HgMgSe2 (space group P3m1)
functional: MN12-SX
calculated smallest direct gap: 0.947 eV

AlCuNiTi (space group F-43m)
functional: GGA-PBEsol
elastic Debye temperature: 464.2 K

Hf2CrN3 (space group Immm), +1.5% biaxial strain in the (001) plane
functional: r²SCAN
lattice constant a: 3.172 Å
lattice constant b: 4.547 Å
lattice constant c: 9.268 Å
density: 11.20 g/cm³
mean distance to the nearest neighbour: 2.183 Å
shortest distance from Cr to its first shell of neighbours: 2.183 Å

Cl4Cs2F2Se (space group I4/mmm), +2.25% strain along [110], no Poisson relaxation
functional: PET-MAD-S 1.6 (machine-learned potential)
remark: without LO-TO splitting
highest zone-center phonon frequency: 435 cm⁻¹

Ti5W4 (space group P-3m1), at the lattice parameters of V5W4
functional: HISS
density of states within about 0.2 eV of the Fermi level: 0.800 states/eV per atom

Hf2NZn (space group R-3m), (0001) in-plane biaxial strain of +1.2%
functional: r²SCAN
remark: doubtful
mean Fermi velocity: 5.000 10⁵ m/s

CdMgTe2 (space group P-4m2)
functional: MACE-MPA-0+D3(BJ) (machine-learned potential)
volume: 34 Å³ per atom

caesium lithium sulphate (CsLiSO4) (space group F-43m), at the lattice parameters of CsLiSeO4
functional: GGA-PBEsol
remark: without LO-TO splitting
highest zone-center phonon frequency: 1056 cm⁻¹

IrRhW2 (space group Cmmm)
functional: optB88-vdW
remark: doubtful
mean Fermi velocity: 6.502 10⁵ m/s

Ge4Ni2TiZr (space group P4mm), P = 20 GPa
functional: DFT-LDA
density of states within about 0.2 eV of the Fermi level: 0.611 states/eV per atom

As2Cs2Na3Rb (space group R-3m)
functional: OFR2
mean electron effective mass: 0.15 electron masses

Al5As2NP2 (space group R3m)
functional: GGA-PBEsol
formation energy: -0.5 eV per atom

Sr2ZnSi3 (space group Cm), on the lattice of Sr2ZnAl3
functional: HSE03
remark: doubtful: a control may not isolate what it is meant to, or may not be quite as described
density of states within about 0.2 eV of the Fermi level: 0.362 states/eV per atom

CGeSi10 (space group P3m1), (11-20) in-plane biaxial strain of +0.75%
functional: GGA-PBEsol
energy relative to the unstrained cell: 1.193 meV/atom
mean in-plane stress, positive in tension: 1.469 GPa

ZrFe2Ga (space group Fm-3m), on the lattice of TiFe2Ga
functional: HSE
remark: doubtful: a control may not isolate what it is meant to, or may not be quite as described
largest spin moment on one atom: 0.534 μB

C4NbTi3 (space group Cmmm)
functional: DFT-LDA
volume: 10 Å³ per atom

AlGaN3Sc (space group I4mm)
functional: GGA-PBEsol
elastic constant C13: 159.7 GPa
elastic constant C33: 374.5 GPa
elastic constant C44: 194.9 GPa
Poisson's ratio (Hill average): 0.217
longitudinal speed of sound in a polycrystal: 9.095 km/s
transverse speed of sound in a polycrystal: 5.470 km/s

Re2S5TeW (space group P3m1)
functional: rVV10
bulk modulus: 52 GPa

PtPdIn (space group C2/m)
functional: HSE
formation energy: -0.7 eV per atom

BaO3Sb (space group C2/m)
functional: MACE-MPA-0 (machine-learned potential)
formation energy: -2.2 eV per atom

tetragonal strontium titanium oxide, +2.4% shear deformation between [110] and [001]
functional: PET-MAD-S 1.6 (machine-learned potential)
energy relative to the unstrained cell: 1.964 meV/atom
shear stress: 2.473 GPa

AgCuGeS4Zn (space group I-4), at the lattice parameters of CuAgZnSnS4
functional: HSE
calculated smallest direct gap: 1.356 eV

Br6NiPt (space group R-3)
functional: r2SCANh
remark: not the ground state
volume: 25 Å³ per atom

Ru4Si3Zr (space group P4/mmm), at the lattice parameters of ZrRu4Al3
functional: LDA (VWN)
calculated band gap: 0.0 eV

AgGaSnY (space group Pmmm)
functional: GGA-PBEsol
formation energy: -0.5 eV per atom

AuCu2La3 (space group P4/mmm)
functional: r²SCAN
density: 8.141 g/cm³
mean distance to the nearest neighbour: 3.184 Å
lattice constant a: 3.693 Å
lattice constant c: 11.08 Å
mean distance from the Cu site to its 14 nearest neighbours: 3.392 Å

Al3Co2Cu (space group Cmmm)
functional: HSE
calculated band gap: 0.0 eV

AuLiNb (space group Cmme), P = 3 GPa
functional: r²SCAN
volume: 16 Å³ per atom

O2S3Sb2Sr2 (space group C2/m), (001) in-plane biaxial strain of +1.2%
functional: MACE-MPA-0 (machine-learned potential)
energy relative to the unstrained cell: 1.792 meV/atom
mean in-plane stress, positive in tension: 1.053 GPa

CCuIrSr2 (space group P4/mmm)
functional: MACE-MPA-0 (machine-learned potential)
lowest optical phonon at the zone centre (negative if imaginary): 46.44 cm⁻¹

AgGaSSe (space group C2/m)
functional: DFT-LDA
remark: doubtful: it includes the strain energy of another functional's geometry
formation energy: -0.2 eV per atom

SSe2Y2 (space group P-1)
functional: r2SCAN+D3(BJ)
remark: doubtful: it includes the strain energy of another functional's geometry
formation energy: -2.3 eV per atom